Calculated properties

When Ru at the Σ3 (111)[1-10] symmetric tilt grain boundary (coherent twin) in fcc Ir (1.3 solute atoms per nm²) is calculated with PBEsol (remark: the same calculation in r2SCAN missed its lab check; the solute's site lies off the boundary plane), the segregation energy from its most stable site in bulk Ir (negative if bound) (most stable site) is -0.04 eV.